Computed values

| Crystal | Symmetry | System | Method | Surface formation energy [J/m^2] |
|---|---|---|---|---|
| (010) TaTiSi2 surface | No. 187 | 8.7 Å slab | PBEsol | 2.13 |